Computed values

| compound | symmetry | functional | remark | formation energy [eV/atom] |
|---|---|---|---|---|
| CuGaSeTe | Cc | DFT-PBEsol | - | -0.34 |
| CuInNi$_{2}$ | Fm$\bar{3}$m | SCAN | - | -0.03 |
| half-Heusler ScAuSn | F-43m | DFT-r2SCAN | - | -0.86 |
| AlInTe$_{3}$ | P2$_{1}$/m | DFT (LDA) | - | -0.27 |
| CoMo$_{3}$Rh$_{2}$ | P$\bar{6}$m2 | DFT-r2SCAN | - | 0.07 |
| Al$_{2}$As$_{2}$GaP | Imm2 | PET-MAD-S 1.6 (machine-learned potential) | - | -0.58 |
| K2MnH5 | P4/mmm | PET-OMat-S (machine-learned potential) | not the ground state | -0.13 |
| IrPZr | F$\bar{4}$3m | DFT-PBEsol | - | -0.97 |
| AuInSn | P4/nmm | MS0 | - | -0.16 |
| Ga$_{6}$ScZr$_{2}$ | P6/mmm | SCAN+rVV10 | doubtful: it includes the strain energy of another functional's geometry | -0.65 |
| Cu$_{2}$O$_{4}$ScY | P$\bar{3}$m1 | DFT-PBEsol | - | -2.38 |
| Ti6W3Ni2Pd | Immm | DFT-r2SCAN | - | -0.20 |
| Cu$_{2}$IrPt | Fm$\bar{3}$m | TM | - | 0.15 |
| F$_{2}$LaLuS$_{2}$ | C2/m | r2SCAN+D4 | doubtful: it includes the strain energy of another functional's geometry | -3.33 |
| AlAs$_{2}$GaIn$_{2}$PSb | Pm | DFT-HSE06 | - | -0.34 |
| CoH$_{6}$Y | R$\bar{3}$m | DFT-r2SCAN | - | -0.41 |
| AlGeLi | F$\bar{4}$3m | AM05 | - | -0.25 |
| IrTi$_{7}$ | Pm$\bar{3}$ | OFR2 | - | -0.19 |
| HfS$_{4}$Sn | I$\bar{4}$ | r2SCAN+rVV10 | doubtful: it includes the strain energy of another functional's geometry | -0.96 |
| Sc2AsTe | R3m | r2SCAN+SOC | - | -1.48 |
| CdMgSe$_{2}$ | R3m | DFT-PBEsol | - | -0.88 |
| Al$_{4}$BiGa$_{3}$P$_{6}$ | R3m | DFT-HSE06 | doubtful: it includes the strain energy of another functional's geometry | -0.50 |
| LuAuOS | Cmme | DFT-r2SCAN | - | -2.08 |
| Ag$_{2}$BaBr$_{8}$ | I422 | DFT-HSE06 | doubtful: it includes the strain energy of another functional's geometry | -0.72 |